Task: estimate the DFT (PBEsol) result for rhombohedral Sc₂In₂AlN₅ in R-3m, no. 166 (remark: without LO-TO splitting).
Answer: highest zone-center phonon frequency 661 cm⁻¹

Q: What does HSE12s give for tetragonal Hf₂MoAu in P4/mmm, no. 123 (remark: without LO-TO splitting)?
A: The highest zone-center phonon frequency is 209 cm⁻¹.

Task: estimate the PET-MAD-S 1.6 (machine-learned potential) result for tetragonal WSi in P4/nmm, no. 129 (remark: without LO-TO splitting).
Answer: highest zone-center phonon frequency 366 cm⁻¹

Q: What does WC give for cubic Pd₃In in Pm-3m, no. 221 (-1.6% uniaxial strain along [110]) (remark: without LO-TO splitting)?
A: The highest zone-center phonon frequency is 208 cm⁻¹.